Computed values

Task: estimate the transition-state theory on HSE06-D3(BJ)//r2SCAN+rVV10 result for ZrCl4 adsorbed on a full inhibitor layer of (dimethylamino)trimethylsilane (bound by SiMe3(NMe2) + H* → SiC3H9* + C2H7N; 2.8 per nm²), less one molecule per cell, on amorphous SiO2 with 4.1 OH per nm² (1.45 nm² cell, gas at 10 Pa) (remark: not checked against measurements; one patch of a glass that a learned potential made; the slab has a lower form; with estimated vibrations).
Answer: log₁₀ of the equilibrium fractional surface coverage of the undissociated molecule at 250 °C, reactions excluded -3.5

Task: estimate the DD-PBE0 result for an O$_2$ molecule at an interstitial site in amorphous InGaZnO with an In:Ga:Zn ratio of 1:3:6 (adjacent to a void, where the charge 0 state is a triplet O$_2$ molecule with no metal bound to either O) (remark: a learned potential made the glass; not checked against measurements, and a related check on crystals missed; one site in one model).
Answer: (0/2−) thermodynamic transition level below the conduction band edge 0.95 eV, (0/−) thermodynamic transition level below the conduction band edge 0.75 eV and (−/2−) thermodynamic transition level below the conduction band edge 1.14 eV